Calculated properties

DFT-PBEsol gives CoSi2 (I4/mcm) (at 3 GPa) a density of states within about 0.2 eV of the Fermi energy of 0.337 states/eV per atom.
hybrid DFT (HSE06) predicts that Mo2W2Nb3 (R-3m) has a density of states within about 0.2 eV of the Fermi energy of 0.433 states/eV per atom.
hybrid DFT (HSE06) predicts that Ni2HfAs2 (P-3m1) has a density of states within about 0.2 eV of the Fermi energy of 0.355 states/eV per atom, an elastic tensor component C11 of 252.3 GPa, an elastic tensor component C12 of 134.7 GPa, an elastic tensor component C13 of 93.33 GPa, an elastic tensor component C33 of 237.1 GPa and an elastic tensor component C44 of -1.32 GPa.
SCAN+rVV10 predicts that SnPtTe3S (P3m1) (+1% uniaxial deformation along [11-20]) has a density of states within about 0.2 eV of the Fermi energy of 0.426 states/eV per atom, an E_strain of 0.466 meV per atom and a uniaxial stress σ (positive in tension) of 0.602 GPa.
rVV10 gives Nb4C2SeSTe2 (Cm) (+1.5% biaxial strain in the (100) plane) a density of states within about 0.2 eV of the Fermi energy of 0.210 states/eV per atom, an E_strain of 6.405 meV per atom and a mean biaxial stress (tension positive) of 3.615 GPa.
DFT (r2SCAN) predicts that PdNi2Ga (P4/mmm) (on the lattice of PdNi2Al) has a density of states within about 0.2 eV of the Fermi energy of 0.608 states/eV per atom, an average Fermi velocity of 3.138 10⁵ m/s, a spin polarisation of the electronic states near the Fermi level of -65.16 % and a highest spin moment of any atom of 0.473 Bohr magnetons.
DFT (LDA) predicts that Cu4RhNb (F-43m) (remark: doubtful: the average over energy may be far from the value at the Fermi level itself, and can even change the other way) has a density of states within about 0.2 eV of the Fermi energy of 0.306 states/eV per atom.
DFT (LDA) gives WYO4 (Cmmm) (fixed ScWO4 cell) a density of states within about 0.2 eV of the Fermi energy of 0.299 states/eV per atom.
DFT (r2SCAN) gives NbPdGe (P63/mmc) a density of states within about 0.2 eV of the Fermi energy of 0.544 states/eV per atom, a free-carrier plasma energy averaged over all directions of 3.091 eV, an ωp (basal plane) of 2.909 eV, a c-axis unscreened plasma energy of 3.425 eV, a ⟨ρλ⟩ (orientational average) of 18.25 10⁻¹⁶ Ω m² and a resistivity–mean free path product in the basal plane of 20.90 10⁻¹⁶ Ω m².
rev-vdW-DF2 predicts that HfTi2 (P-6m2) has a density of states within about 0.2 eV of the Fermi energy of 1.126 states/eV per atom and an average Fermi velocity of 2.392 10⁵ m/s.
optB88-vdW gives InWHf2 (P4/mmm) a density of states within about 0.2 eV of the Fermi energy of 0.528 states/eV per atom and an average Fermi velocity of 4.466 10⁵ m/s.
r2SCAN+SOC gives YSr2 (R-3m) a density of states within about 0.2 eV of the Fermi energy of 2.077 states/eV per atom and an average Fermi velocity of 1.782 10⁵ m/s.
GFN1-xTB (tight binding) gives ordered Si1.5Ge0.5C (I-4m2) (under biaxial strain of +1.5% in the (100) plane) a density of states within about 0.2 eV of the Fermi energy of 0.097 states/eV per atom.
DFT (LDA) predicts that Mo5Nb3 (P4mm) (remark: doubtful) has a density of states within about 0.2 eV of the Fermi energy of 0.551 states/eV per atom.
HISS gives TiTaSi (P-62m) (fixed ZrTiSi cell) a density of states within about 0.2 eV of the Fermi energy of 0.425 states/eV per atom.
r2SCAN+rVV10 gives InNiAu2 (I-4m2) (fixed Au2AgIn cell) a density of states within about 0.2 eV of the Fermi energy of 0.452 states/eV per atom, an average Fermi velocity of 6.967 10⁵ m/s and a highest spin moment of any atom of 0.000 Bohr magnetons.